{"compound": "hydroxylated m-ZrO₂(1̄11) surface at a bridging OH coverage of 4.5 nm⁻²", "system": "band of the Zr-O stretch of O bonded to Hf and Zr (mixed with the antisymmetric Zr-O stretch of O bonded to Hf and three Zr; one mode per cell) at the reacting site before the step O-HfCl3* + H2O → O-HfCl2(OH)* + HCl (earlier: HfCl4 binds at O-H and loses Cl as HCl), 1.3 nm² cell", "method": "rev-vdW-DF2", "average length of the stretching bonds [Å]": 2.018}
{"compound": "hydroxylated monoclinic HfO₂(1̄11) slab carrying 2.3 bridging and 2.3 terminal OH groups per square nanometer", "system": "band of the symmetric N-C stretch of CH3 bonded to N (one mode per cell) at the reacting site after the step O-H* + SiMe2(NMe2)2 → O-SiMe2(NMe2)* + HNMe2, 1.3 nm² cell", "method": "r²SCAN+rVV10", "remark": "the product may have lower forms", "average length of the stretching bonds [Å]": 1.487, "bond-parallel Cartesian force constant k_∥ between the two bonded atoms [eV/Å²]": 16.4}
{"compound": "hydroxylated (0001) surface of α-Al₂O₃ at a bridging OH coverage of 15.3 nm⁻²", "system": "band of the O-H stretch of hydrogen-bonded OH bonded to two Al and Hf (2 modes per cell) at the reacting site after the step O-H* + HfBr4 → O-HfBr3* + HBr, 1.4 nm² cell", "method": "DFT (PBEsol)", "remark": "the product may have lower forms", "average length of the stretching bonds [Å]": 1.004}
{"compound": "Ru(0001), with a quarter layer of O in hcp hollows (2×2)", "system": "band of the C-H stretch of CH2 bonded to C and two Ru (the higher in wavenumber of 2 such; one mode per cell) at the reacting site after the step ZnEt2 → ZnEt* + Et*, 1.0 nm² cell", "method": "r²SCAN+rVV10", "remark": "the product may have lower forms", "average length of the stretching bonds [Å]": 1.096, "bond-parallel Cartesian force constant k_∥ between the two bonded atoms [eV/Å²]": 29.6}
{"compound": "α-cristobalite SiO2(101) with 4.9 single silanols per nm²", "system": "band of the Si-O stretch of OH bonded to Si (mixed with the motion of the slab's own bonds; the higher in wavenumber of 2 such; 2 modes per cell) at the reacting site after the step O-SiMe3* + HfCl4 → O-HfCl3* + SiMe3Cl (earlier: SiMe3(NMe2) binds at O-H and loses NMe2 as HNMe2), 1.6 nm² cell", "method": "DFT (PBEsol)", "remark": "the product may have lower forms", "average length of the stretching bonds [Å]": 1.624}
{"compound": "Si(100)-(2×1):H with one H bonded to each Si of every dimer", "system": "band of the C-C stretch of CH3 bonded to C (mixed with the rock of CH3 bonded to C; the 3rd highest in wavenumber of 3 such; 4 modes per cell) at the reacting site after the step Si-H* + Hf(NEt2)4 → Si-Hf(NEt2)3* + HNEt2, 1.2 nm² cell", "method": "r²SCAN+rVV10", "remark": "the product may have lower forms", "average length of the stretching bonds [Å]": 1.521, "bond-parallel Cartesian force constant k_∥ between the two bonded atoms [eV/Å²]": 18.1, "contribution of the assigned motion to the band [%]": 39}
{"compound": "pristine Ir(111)", "system": "band of the antisymmetric Mo-Cl stretch of Cl bonded to Ir and Mo (one mode per cell) at the reacting site after the step MoOCl4 → MoOCl3* + Cl*, 1.0 nm² cell", "method": "DFT (PBEsol)", "remark": "the product may have lower forms", "average length of the stretching bonds [Å]": 2.370}
{"compound": "hydroxyl-terminated hexagonal La₂O₃(0001) with a surface OH density of 10.0 nm⁻²", "system": "band of the antisymmetric La-O stretch of O bonded to Hf and three La (one mode per cell) at the reacting site after the step O-HfCl3* + H2O → O-HfCl2(OH)* + HCl (earlier: HfCl4 binds at O-H and loses Cl as HCl), 1.2 nm² cell", "method": "DFT (PBEsol)", "remark": "one of several forms of this termination; the product may have lower forms", "average length of the stretching bonds [Å]": 2.472}
{"compound": "β-Si₃N₄(0001) covered with OH (6.0 nm⁻²) and NH (6.0 nm⁻²)", "system": "band of the Si-O stretch of O bonded to Hf and Si (one mode per cell) at the reacting site after the step O-H* + Hf(NMe2)4 → O-Hf(NMe2)3* + HNMe2, 1.5 nm² cell", "method": "r²SCAN+rVV10", "remark": "the product may have lower forms", "average length of the stretching bonds [Å]": 1.609, "bond-parallel Cartesian force constant k_∥ between the two bonded atoms [eV/Å²]": 26.7, "contribution of the assigned motion to the band [%]": 59}
{"compound": "bare Mo(110)", "system": "band of the O-H stretch of OH bonded to three Mo (one mode per cell) at the reacting site after the step H2O → OH* + H* (H2O dissociates at a bond to H), 1.1 nm² cell", "method": "rev-vdW-DF2", "remark": "the product may have lower forms", "average length of the stretching bonds [Å]": 0.975}
{"compound": "a-InGaZnO₄ (6.9 OH/nm²)", "system": "band of the Ga-O stretch of OH bonded to Ga (the higher in wavenumber of 2 such; one mode per cell) at the reacting site before the step O-H* + AlMe3 → O-AlMe2* + CH4, 1.2 nm² cell", "method": "rev-vdW-DF2", "remark": "one small patch, and a learned potential made the glass", "average length of the stretching bonds [Å]": 1.807}
{"compound": "bare (100) surface of MgO", "system": "band of the antisymmetric C-H stretch of CH3 bonded to Mg and Si (mixed with the antisymmetric C-H stretch of CH3 bonded to Si; 2 modes per cell) at the reacting site after the step SiMe3(NMe2) → SiMe3* + NMe2*, 1.4 nm² cell", "method": "rev-vdW-DF2", "remark": "the product may have lower forms", "average length of the stretching bonds [Å]": 1.105}